Computed values

We ran r²SCAN on interstitial H in a non-crystalline In-Ga-Zn mixed oxide (In:Ga:Zn = 4:2:3 by moles of metal) (mean over sites) (remark: a learned potential made the glass; not checked against measurements; some of its traps are shallow in r2SCAN, and may ionise in a larger cell) and found that its energy of a hydroxyl group with two neighbouring trapped electrons, referenced to the hydride (net charge -1) is -0.38 eV.
We ran DD-PBE0 on interstitial H in a non-crystalline In-Ga-Zn mixed oxide (In:Ga:Zn = 2:1:3 by moles of metal) (mean over sites) (remark: a learned potential made the glass; not checked against measurements; some of its traps are shallow in r2SCAN, and may ionise in a larger cell) and found that its energy of a hydroxyl group with two neighbouring trapped electrons, referenced to the hydride (net charge -1) is -0.49 eV.
We ran HSE06 on interstitial H in a non-crystalline In-Ga-Zn mixed oxide (In:Ga:Zn = 1:4:1 by moles of metal) (mean over sites) (remark: a learned potential made the glass; not checked against measurements; some of its traps are shallow in r2SCAN, and may ionise in a larger cell) and found that its energy of a hydroxyl group with two neighbouring trapped electrons, referenced to the hydride (net charge -1) is -0.36 eV.
We ran HSE06 (relaxed in HSE06) on amorphous indium gallium oxide (In:Ga = 2:1 in atomic ratio) with interstitial hydrogen (mean over sites) (remark: a learned potential made the glass; not checked against measurements; some of its traps are shallow in r2SCAN, and may ionise in a larger cell) and found that its energy of a hydroxyl group with two neighbouring trapped electrons, referenced to the hydride (net charge -1) is -0.21 eV.